| Formula | Symmetry | Case | Functional | Density of states N(E) averaged over approximately E$_{F}$ ± 0.2 eV [states/eV per atom] | Average in-plane stress (tensile positive) [GPa] |
|---|---|---|---|---|---|
| In$_{4}$Sn | No. 12 | (001)-plane biaxial strain: -1.5% | AM05 | 0.432 | -1.463 |